Calculations on polar orthorhombic (Pca21) HfO2 with uncompensated vacancies on 1.56% of the O sites (clamped to the polar phase's (001) plane at 0% biaxial strain, in its own lowest orientation, Hf32O63 cell) with DFT-PBEsol (remark: not checked against measurements) yield a minimum pseudocubic lattice parameter of 5.017 angstrom, a b_pc (a_pc ≤ b_pc ≤ c_pc) of 5.033 angstrom and a long-axis lattice parameter of the pseudocubic cell of 5.227 angstrom.

With r²SCAN+rVV10, we obtain for polar orthorhombic HfO₂ (space group 29) with cation-site In at 6.25% and compensating O vacancies on 1.56% of the O sublattice (clamped to the polar phase's (111) plane at 0% biaxial strain, in its own lowest orientation, one quasi-random Hf30In2O63 cell) (remark: not checked against measurements) a minimum pseudocubic lattice parameter of 5.028 angstrom, a b_pc (a_pc ≤ b_pc ≤ c_pc) of 5.059 angstrom and a long-axis lattice parameter of the pseudocubic cell of 5.239 angstrom.

Calculations on ZrO₂ in the tetragonal P42/nmc structure with Al replacing 3.12% of the cations and Cl replacing 1.56% of the anions (stress-free, one quasi-random Zr31AlO63Cl cell) with DFT-PBEsol (remark: not checked against measurements) yield a minimum pseudocubic lattice parameter of 5.079 angstrom, a b_pc (a_pc ≤ b_pc ≤ c_pc) of 5.079 angstrom and a long-axis lattice parameter of the pseudocubic cell of 5.198 angstrom.

Calculations on antipolar orthorhombic (Pbca) Hf0.5Zr0.5O2 with Cr on 12.5% of the cation sites and compensating vacancies on 3.12% of the O sites (stress-free, one quasi-random Hf14Zr14Cr4O62 cell) with DFT (r2SCAN) (remark: not checked against measurements) yield a minimum pseudocubic lattice parameter of 5.022 angstrom, a b_pc (a_pc ≤ b_pc ≤ c_pc) of 5.046 angstrom and a long-axis lattice parameter of the pseudocubic cell of 5.201 angstrom.